| compound | space group | method | remark | energy of mixing ΔE_mix (reference states: CuHgInTe₃ and CuHgInS₃, both in space group Cm) [meV atom⁻¹] |
|---|---|---|---|---|
| Cu₂Hg₂In₂Te₃S₃ | P1 | HSE06 | doubtful: it includes the strain energy of another functional's geometry | 30.17 |